Calculations on the (001) face of monoclinic CsTiTe$_{2}$ (space group C2/c) (d$_{slab}$ = 5.9 Å) with HSE06 yield a largest single-site spin moment (m$_{max}$) of 0.956 μ_B.
With LAK, we obtain for NaCl-type MgSe a cell volume per atom of 21 Å³ per atom.
Calculations on the point defect In$_\text{Sr}$ in tetragonal Sr$_{2}$CrTaO$_{6}$ (space group I4/m) (sublattice concentration 1/8) with r²SCAN+rVV10 (remark: not the ground state) yield a total magnetization of the cell of 11 μ_B and a largest single-site spin moment (m$_{max}$) of 2.484 μ_B.
With HSE12, we obtain for the point defect Bi$_\text{Sb}$ in double perovskite Ba$_{2}$YSbO$_{6}$ (sublattice concentration 1/4) a calculated largest gap near E$_{F}$ of 4.381 eV and a calculated gap between the highest occupied and lowest unoccupied levels of 4.381 eV.
Calculations on tetragonal MgFe$_{4}$Rh$_{5}$ (space group P4/mmm) with r²SCAN yield a calculated E$_{g}$ of 0.0 eV.
Calculations on the point defect Se$_\text{S}$ (site 2 of 4) in monoclinic Y$_{5}$S$_{7}$ (space group C2/m) (sublattice concentration 1/21) with r²SCAN yield an energy of substitution of 0.6 eV.
With LDA, we obtain for rhombohedral ScPd$_{3}$Au$_{3}$ (space group R-3) a D(E) averaged from about 0.4 eV below to about 0.4 eV above E$_{F}$ of 0.483 states/eV per atom.
With PBEsol, we obtain for the (001) face of tetragonal ScPd$_{4}$As$_{2}$ (space group P4$_{2}$/mnm) (d$_{slab}$ = 8.0 Å) a D(E) averaged from about 0.2 eV below to about 0.2 eV above E$_{F}$ of 0.739 states/eV per atom.
With HSE06, we obtain for the (101) face of tetragonal Ti$_{2}$RuNi$_{2}$Al$_{5}$ (space group P4/mmm) (d$_{slab}$ = 5.7 Å) a calculated E$_{g}$ of 0.0 eV.
Calculations on monoclinic SiO$_{2}$ (space group C2/m) with SevenNet-0 (machine-learned potential) yield a formation enthalpy of -2.6 eV per atom. Experimentally, SiO2 (c II, P3121) has a formation enthalpy of -910.7 kJ/mol (298.15 K, crystalline form stable below 848 K).
Calculations on the (001) face of monoclinic Ca$_{2}$SiO$_{4}$ (space group C2/c) (d$_{slab}$ = 14.9 Å) with HISS yield an ionization energy of 8.3 eV.
Calculations on the (11-20) face of rhombohedral KAsF$_{6}$ (space group R-3m) (d$_{slab}$ = 3.7 Å) with HSE06 yield a conduction band minimum below the vacuum level of 2.4 eV.
With BEEF-vdW, we obtain for the (100) face of orthorhombic ZnGaSnSb$_{3}$ (space group Imm2) (d$_{slab}$ = 8.8 Å) a calculated E$_{g}$ of 0.0 eV.
With r²SCAN+SOC, we obtain for a 2D slab of TaGaOCl4 an ionization energy of 7.2 eV.
With r²SCAN, we obtain for the (110) face of tetragonal TiTa$_{2}$Mo$_{3}$ (space group P4/mmm) (d$_{slab}$ = 4.5 Å) an E$_{surf}$ of 2.7 J/m^2.
With SevenNet-0 (machine-learned potential), we obtain for the (110) face of cubic HfRu$_{2}$Ge (space group Fm-3m) (d$_{slab}$ = 4.4 Å) an E$_{surf}$ of 1.6 J/m^2.